First-principles data

crystal; space group; case; functional; magnetic moment [μB per atom]
SrCoSeO₆; P312, trigonal; (112̄0) face, t_film = 7.3 Å; PBEsol; 0.23
Zr₄VCN₄; I4mm, tetragonal; (110) face, t_film = 6.8 Å; PBEsol; 0.07